When PbLa3O6 (space group C2/c) is calculated with DFT-HSE06, the magnetic moment is 0.0 μB/atom.
We ran r²SCAN+rVV10 on Y2ScN3 (space group P-3m1) and found that its magnetic moment is 0.0 μB/atom.
When GaZnPS (space group R3m, no. 160) is calculated with optB86b-vdW, the magnetic moment is 0.0 μB/atom.
We ran r²SCAN+U on FeV3P6O24 (space group R3, no. 146) (remark: the magnetic order is undecided) and found that its magnetic moment is 0.1 μB/atom.
We ran rev-vdW-DF2 on SrGe2 (space group P-3m1, no. 164) and found that its magnetic moment is 0.0 μB/atom.
We ran DFT-HSE06 on BaTeS3 (space group Pnma, no. 62) and found that its magnetic moment is 0.0 μB/atom.
When Bi3InTe6 (space group R3m) is calculated with HSE06+D3, the magnetic moment is 0.0 μB/atom.
When Bi6PbO12 (space group R-3, no. 148) is calculated with DFT-r2SCAN (remark: the magnetic order is undecided), the magnetic moment is 0.1 μB/atom.